PBEsol predicts that randomly placed Si atoms on Cr sites in Cr3Si [Pm-3n] (6.2 per 100 lattice sites, or 8% of the Cr sites, begun with parallel moments) has a typical Si–Si nearest-neighbor distance of 2.52 Å, a typical nearest-neighbor distance from Si to Cr of 2.47 Å and a typical Cr–Cr nearest-neighbor distance of 2.22 Å.

PBEsol gives amorphous Ta48Si12C40 (melt-quenched) (remark: some light atoms bonded to each other; a learned potential made the glass) a typical nearest-neighbour Si–Si separation of 2.94 Å, a typical nearest-neighbour distance from Si to C of 1.99 Å, a typical nearest-neighbour distance from Si to Ta of 2.56 Å, a typical nearest-neighbour C–C separation of 2.75 Å, a typical nearest-neighbour distance from C to Ta of 2.13 Å and a typical nearest-neighbour Ta–Ta separation of 2.88 Å.